Simulation summary

When a Cd3GeTe4(111) slab (space group I-42m) is calculated with r2SCAN+rVV10 (remark: may be polar), the surface energy is 0.33 J m-2.
When a SrNd2Ga2O7(112) slab (space group P42/mnm) is calculated with r2SCAN, the surface energy is 1.40 J m-2.
When the (001) surface of Cu2HgGeSe2S2 (space group C2) is calculated with r2SCAN, the surface energy is 0.39 J m-2.
We ran r2SCAN on a La6PdGa2(21-30) slab (space group P-62m) and found that its surface energy is 0.89 J m-2.
When a Ni6V2O9(2-1-13) slab (space group P-31c) is calculated with r2SCAN, the surface energy is 1.21 J m-2.
We ran r2SCAN+rVV10 on the (01-18) surface of Sm2Mg2NiCuBi4 (space group R3m) (no spin) and found that its surface energy is 0.88 J m-2.
When a Zr4O5N2(302) slab (space group Amm2) is calculated with r2SCAN, the surface energy is 1.00 J m-2.
We ran r2SCAN on a Sn2(CN2)3(10-14) slab (space group R-3c) and found that its surface energy is 0.16 J m-2.
When the (100) surface of GdAlO3 (space group Pnma) is calculated with r2SCAN, the surface energy is 1.09 J m-2.
We ran r2SCAN+rVV10 on a Hf3TiGe7TcF32(20-1) slab (space group Cm) and found that its surface energy is 0.21 J m-2.
We ran PBEsol on the (0001) surface of Zr2Ir3AlGe (space group R3m) and found that its surface energy is 1.57 J m-2.
When a sodium sulfide(011) slab (space group Pnma) is calculated with r2SCAN, the surface energy is 0.41 J m-2.